Simulation summary

- tungstenite (tungsten disulfide) (P6_3/mmc, #194): r2SCAN+D4 exfoliation energy 20.7 meV/Å^2, ionisation energy of a free-standing layer 5.93 eV, net magnetic moment per unit area of a freestanding monolayer 0 μB per nm², calculated difference between the minimum direct gap and the fundamental band gap of the freestanding monolayer 0.00 eV, calculated ΔEg (free-standing 1L − bulk) 0.78 eV